Calculated properties

At the PET-OMat-S (machine-learned potential) level, Co4PtNi (space group P6/mmm) (at 9 GPa) shows a lowest zone-centre optic mode frequency (negative when imaginary) of 87.53 cm^-1.
At the r2SCAN+D3(BJ) level, CaVZnF$_6$ (space group P312) shows an E$_f$ of -3.26 eV/atom.
According to mBEEF, MnPdPt2O6 (space group Cmmm) (remark: not the ground state; doubtful: it includes the strain energy of another functional's geometry) has an excess enthalpy over a mechanical mixture of Cmmm MnPt$_3$O$_6$ and Cmmm MnPd$_3$O$_6$ of -37.61 meV per atom.
According to DFT-LDA, L10 iron platinum (at 12 GPa) (remark: without LO-TO splitting) has a highest Γ-point phonon frequency of 265 cm^-1.
According to WC, InTeS (space group Cmcm) (at 3 GPa) (remark: doubtful: the result may owe much to the strain of another method's geometry) has a DOS within ~0.2 eV of E$_F$ of 0.204 states/eV per atom.
At the LDA (VWN) level, carborundum (space group P4$_2$/mnm) shows a computed band gap of 1.95 eV. As measured, SiC (4H, P63mc) has a band gap of 3.28 eV (p-type).
At the HSE06 hybrid DFT level, Cr5MoSi2 (space group P-4m2) shows a DOS within ~0.4 eV of E$_F$ of 0.451 states/eV per atom, a maximum zone-centre vibrational frequency of the computational cell of 440.6 cm^-1 and an excess enthalpy over a mechanical mixture of Pm-3n Mo$_3$Si and Pm-3n Cr$_3$Si of 46.71 meV per atom.
According to r2SCAN+rVV10, W$_3$NbMo$_2$Ru$_3$Ni$_3$ (space group P-1) has a cell volume per atom of 13.9 Å³/atom.